Simulation summary

rev-vdW-DF2//r2SCAN+rVV10 gives a neutral Be atom on Ga's site in H-covered GaN(0001)-2×2 with N adatoms (1.05 nm² cell) (remark: r2SCAN+rVV10 missed its lab check; may include the trapping of the dopant's carrier; the polar slab has an unscreened field) a segregation energy from the fifth atomic layer to the top atomic layer (a covered site) (negative if favourable) of 0.20 eV.

r2SCAN+rVV10 predicts that a neutral Si atom on Ga's site in H-covered GaN(0001) (H on three top atoms in four, 1.05 nm² cell) (remark: this method missed its lab check; the polar slab has an unscreened field; the reference has a trapped carrier, so it depends on that one's depth) has a segregation energy from the fifth atomic layer to the top atomic layer (a covered site) (negative if favourable) of -0.54 eV, a segregation energy from the fifth atomic layer to the top atomic layer (a threefold site) (negative if favourable) of -0.18 eV and an energy change on moving the solute from the fifth to the third atomic layer (negative if favourable) of -0.51 eV.